First-principles data

1. CdHfF6 (space group Fm-3m), (001) slab, 8.4 Å slab: rev-vdW-DF2 electron affinity 4.91 eV
2. ScAlN2 (space group P-4m2): hybrid DFT (HSE06) crystal density 3.367 g/cm3, avg. NN distance rNN 1.968 Å, mean interatomic distance between aluminum and its 4 nearest neighbouring atoms 1.933 Å, mean interatomic distance between scandium and its 4 nearest neighbouring atoms 2.073 Å
3. Hg4ZnSe4Te (space group Imm2), (100) slab, 8.6 Å slab: PET-OMAD-S (machine-learned potential) E_surf 0.18 J/m^2
4. Ni3CuAl2 (space group P4/mmm): hybrid DFT (HSE06) (remark: doubtful: the average over energy may be far from the value at the Fermi level itself, and can even change the other way) density of states within about 0.4 eV of the Fermi energy 0.307 states/eV per atom
5. CoPTe (space group Pca21), (010) slab, 17.4 Å slab: LAK E_vac − E_VBM 5.05 eV
6. Ca2ZnGa6 (space group C2/m), (110) slab, 15.1 Å slab: DFT (r2SCAN) E_surf 0.84 J/m^2
7. Zr3PdHg4 (space group I4/mmm): rSCAN computed band-gap energy 0.00 eV
8. avogadrite (potassium borofluoride) (space group Pnma), (010) slab, 8.2 Å slab: r2SCAN+rVV10 E_surf 0.31 J/m^2
9. WNiP (space group P31m), C dopant on a P site (CP) (3-fold site), 1 in every 9 substituted: DFT (r2SCAN) lattice constant a 5.733 Å, unit-cell edge length c 3.784 Å, mean dopant-site bond length (CN = 3) 2.028 Å, change in average atomic volume -1.730 %
10. Sn4PtS10 (space group P-3m1), neutral S vacancy (VS) (site 2 of 5), 45-atom simulation cell: r2SCAN+D3(BJ) average outward displacement of the defect's nearest neighbors 0.044 Å, largest displacement magnitude among host-lattice atoms 0.669 Å
11. MgRuO4 (space group P2/c): MACE-MPA-0 (machine-learned potential) lowest q = 0 optical phonon frequency ν_opt (minus sign if imaginary) 103.7 cm⁻¹
12. Cd3Se2Te (space group Imm2), Bi dopant on a Se site (BiSe), 1 in every 10 substituted: DFT (r2SCAN) computed widest gap in the density of states around EF 0.550 eV, computed gap between the highest occupied and lowest unoccupied levels 0.000 eV
13. HfPdCuIn (space group F-43m): mTASK density of states within about 0.4 eV of the Fermi energy 0.346 states/eV per atom
14. SiO2 (space group C2), V substituting for Si (site 4 of 4), 25% V: hybrid DFT (HSE06) (remark: doubtful) computed widest gap in the density of states around EF 2.805 eV, computed gap between the highest occupied and lowest unoccupied levels 2.805 eV [lab value: undoped SiO2 (phase not stated): band gap 9.0 eV (300 K)]
15. Ge6Si5C (space group Pm), As dopant on a Si site (AsSi) (site 2 of 5), 1 in every 10 substituted: MS-PBEl density of states within about 0.4 eV of the Fermi energy 0.130 states/eV per atom
16. Mo4S2Se5Te (space group Pm), neutral Te-on-Mo antisite (next to 2 S, 3 Se and 1 Te), 24-atom cell: vdW-DF3-opt2 computed gap between the highest occupied and lowest unoccupied levels 0.082 eV